Simulation summary

SiC (space group No. 164) | DFT-r2SCAN | theoretical E_g: 1.53 eV; vs experiment: SiC (6H, P63mc): band gap 2.9 eV
rubidium scandium telluride (RbSc15Te16) (space group No. 164) | r2SCAN+rVV10 | theoretical E_g: 0.00 eV
Ca4(CN2)N2 (space group No. 62) | DFT-HSE06 | theoretical E_g: 2.69 eV
mercury iridium bromide (Hg3IrBr9) (space group No. 147) | DFT-HSE06 | theoretical E_g: 2.58 eV
Li4Ca3Si2N6 (space group No. 12) | DFT-HSE06 | theoretical E_g: 3.80 eV
Mo3Zn intermetallic (space group No. 223) | DFT-r2SCAN | theoretical E_g: 0.00 eV
Zr2Cu2GeSi (space group Cmcm) | DFT-r2SCAN | theoretical E_g: 0.00 eV
SrLaMgAsO6 (space group No. 146) | DFT-HSE06 | theoretical E_g: 5.15 eV
Zn5O2(PO4)2 (space group No. 122) | DFT-HSE06 | theoretical E_g: 4.24 eV
K8Zn4Ge4O15(O2) (space group No. 4) | DFT-HSE06 | theoretical E_g: 4.62 eV
BaInCl (space group R-3m) | r2SCAN+rVV10 | theoretical E_g: 0.00 eV
BaLaRuGeO (space group No. 129) | DFT-r2SCAN | theoretical E_g: 0.00 eV